- cubic iridium (space group Fm-3m, no. 225), in shear on (111) along [-1-12], other stresses relaxed: RPBE τ_true at shear strain γ = 1.4% 2.70 GPa, τ_true at shear strain γ = 3.5% 6.87 GPa, τ_true at shear strain γ = 7% 13.8 GPa, τ_true at shear strain γ = 10.5% 19.9 GPa, τ_true at shear strain γ = 14% 24.6 GPa
- a-In–Ga–Zn–O with cation ratio In:Ga:Zn = 2:2:1, In atom (with a share of the trapped electrons; neighbours O at 2.21, 2.24, 2.30, 2.47 and 2.63 Å; nearest metal Zn at 2.73 Å; 3.31 Å from the defect) at interstitial H (charge -1; as a hydroxyl; nearest metals Ga at 2.3 Å, Ga at 2.8 Å, In at 2.9 Å, Zn at 2.9 Å and In at 3.3 Å): DFT-r2SCAN (remark: a learned potential made the glass; metals trap two of the electrons, and in HSE06 such forms are almost never as stable as charge +1; includes a lasting rearrangement of the glass) excess s-electron population in the atomic sphere over that of the same atom in the absence of the defect 0.17
- otherwise H-terminated Si(001)-(2×1) with rebonded SB steps, reaction Si4H10(g) → Si2H5* + Si2H5* (dissociative adsorption) at two neighbouring rebonded atoms at a step's foot (bare Si and bare Si), 4.73 nm² cell: HSE06-D3(BJ)//r²SCAN+rVV10 (remark: r2SCAN+rVV10 missed its lab check on barriers; a barrierless path may exist; a lower path may exist) energy barrier measured from the adsorbed state 0.35 eV, saddle-point energy relative to the separated reactants -0.69 eV, reverse barrier 2.47 eV, overall barrier height, largest energy difference between any state and a later, higher one 0.35 eV
- the gas-phase addition MoOCl3 + NH3 → Mo(NH2)(OH)Cl3: transition-state theory with Eckart tunneling on ωB97M-V//ωB97X-D3(BJ) (remark: not checked against measurements; may be far slower at low pressure; the pair may be trapped as a complex) log10 of the bimolecular rate constant in cm³/(molecule·s) at 100 °C (high-pressure limit) -28.2, log10 of the bimolecular rate constant in cm³/(molecule·s) at 200 °C (high-pressure limit) -25.4, log10 of the bimolecular rate constant in cm³/(molecule·s) at 300 °C (high-pressure limit) -23.4, log10 of the bimolecular rate constant in cm³/(molecule·s) at 400 °C (high-pressure limit) -22.0
- RuCp2 adsorbed on Ru(10-11): rev-vdW-DF2 zero-point energy change on adsorption (ΔZPE) -0.07 eV, Bader charge on the adsorbate (net) -0.03 e, work function shift on adsorption at 1 adsorbate per 1.59 nm² -1.24 eV, highest unscaled harmonic adsorbate frequency ω_max 3153 cm⁻¹
- amorphous In-Ga-Zn oxide (In:Ga:Zn = 3:1:1), In atom (bonded to 5 O; 3.70 Å from the defect) at an O vacancy (charge 0; the missing O was bonded to 2 In, 1 Ga and 1 Zn; nearest metals In at 1.4 Å, Ga at 1.7 Å, Zn at 2.5 Å, In at 2.5 Å and In at 3.7 Å): DFT-r2SCAN (remark: not checked against measurements; a learned potential made the glass; with the core hole its sign may differ) ΔE_B(In 1s, initial state) with respect to the pristine-film In average 0.18 eV, initial-state contribution to the In 1s binding energy shift, referenced to the same atom with no defect present -0.01 eV
- substitutional P at the Mo site 4.1 Å below the Si-terminated Mo3Si(110) surface: rev-vdW-DF2 (remark: this method missed its lab check on pure metals) substitution energy of P for Mo (P referenced to gas-phase PH3 minus 3/2 H2, Mo to solid Mo) 0.65 eV
- the aqueous reaction NH3 + Si(OH)2(SiH3)2 → Si(OH)2(NH2)(SiH3) + SiH4, undissociated molecules at 1 mol/L in pure water, no explicit solvent: PBE0-D3(BJ)/SMD//B3LYP-D4 (remark: checked against only a few measurements) change in Gibbs energy on reaction at 25 °C -64.5 kJ mol⁻¹